- NiSi (Pnma), molybdenum atoms randomly occupying nickel lattice sites, 3.1 per 100 lattice sites, or 6% of the Ni sites: PBEsol (remark: a cell changed shape, which a film might not allow) d_min(Mo–Mo) 2.61 angstrom, minimum interatomic distance r_min for Mo-Ni pairs 2.63 angstrom, minimum interatomic distance r_min for Mo-Si pairs 2.35 angstrom, d_min(Ni–Ni) 2.51 angstrom, minimum interatomic distance r_min for Ni-Si pairs 2.21 angstrom, d_min(Si–Si) 2.43 angstrom
- MoSi2 (I4/mmm), molybdenum atoms randomly occupying silicon lattice sites, 3.2 per 100 lattice sites, or 5% of the Si sites, begun with parallel moments: PBEsol (remark: relaxed without spin) d_min(Mo–Mo) 2.28 angstrom, minimum interatomic distance r_min for Mo-Si pairs 2.41 angstrom, d_min(Si–Si) 2.50 angstrom